compound	space group	theory	result
intermetallic Nd3Zn11	Immm	r2SCAN	ρλ along the worst axis 31.9 ×10⁻¹⁶ Ω m²
titanium palladium germanide TiPdGe	P-62m	r2SCAN	ρλ along the worst axis 67.2 ×10⁻¹⁶ Ω m²
intermetallic Sc3Au2Al	P4/mmm	r2SCAN	ρλ along the worst axis 23.2 ×10⁻¹⁶ Ω m²
Ag12Au3In	P4/mmm	r2SCAN	ρλ along the worst axis 12.0 ×10⁻¹⁶ Ω m²
La2Cu3Ga	Fmmm	r2SCAN	ρλ along the worst axis 27.1 ×10⁻¹⁶ Ω m²
intermetallic La6Sc2Mg	C2/m	r2SCAN	ρλ along the worst axis 42.1 ×10⁻¹⁶ Ω m²
intermetallic VFe2Pd5	Pbam	r2SCAN	ρλ along the worst axis 20.0 ×10⁻¹⁶ Ω m²; charge-current spin polarization P_j 49 %
Sc3SbN2	P6_3/mmc	r2SCAN	ρλ along the worst axis 22.4 ×10⁻¹⁶ Ω m²